First-principles data

[RPBE//rev-vdW-DF2] the reaction SiF3CH3* → CH3* + SiF3* on Si-terminated ZrSi2(021) (axes c < a < b) (remark: not checked against measurements): ΔE_rxn (species adsorbed separately) = -0.46 eV
[r²SCAN-D4//ωB97X-D3(BJ)] the gas-phase oxidative addition WCp2 + Cl2 → WCp2Cl2 (remark: the same calculation in ωB97M-V missed its lab check on activation energies; spin-contaminated; strong spin-orbit coupling is left out): ΔH‡(298 K) relative to separated reactants on the singlet surface = 6.4 kJ/mol
[r²SCAN+rVV10//rev-vdW-DF2] the reaction CH3* + O* → CH2* + OH* on Ir(100) (remark: the same calculation in rev-vdW-DF2 missed its lab check; a lower minimum lies just before the saddle): E_act vs. separately adsorbed reactants = 0.83 eV
[r2SCAN] alpha-Al2O3 in R-3c, F on O's site next to Hf on Al's site, charge 0: Bader atomic charge at a single O site (distance to defect centre: 3.5 Å) = -1.67 e, Bader atomic charge at a single Al site (distance to defect centre: 3.8 Å) = 2.50 e